Task: estimate the DFT (PBEsol) result for PbTaS₂ [P6₃/mmc].
Answer: ρ(300 K) 18.4 μΩ cm

Q: What does DFT (PBEsol) give for SrCu2GeAs [I4mm]?
A: The ρ(300 K) is 17.2 μΩ cm.

Q: What does DFT (PBEsol) give for Y₂ZnSi₃ [P-6m2]?
A: The ρ(300 K) is 15.7 μΩ cm.

Q: What does r2SCAN meta-GGA give for BaPdSn₃ [I4mm]?
A: The ρ(300 K) is 19.8 μΩ cm.